vacant O site with 2 N occupying 2 adjacent O sites, near the amorphous Al2O3/amorphous SiO2 interface, within non-crystalline Al2O3, 0.6 Å from interface no. 1
functional: HSE06
remark: one site in one model; a metastable level; involves a charge at which two N have bonded as N2 or its anion; the defect moves or rebonds away from this site; a nearby site is lower; a lower state of another sort isn't counted; includes a wider rearrangement of the stack; an unsure charge correction; this method missed its lab check
transition level above valence band of amorphous Al2O3 (+3/+2): 1.74 eV